We ran r2SCAN meta-GGA on orthorhombic Nb6Mo5W in Imm2 and found that its volume per atom is 16.7 Å³ per atom.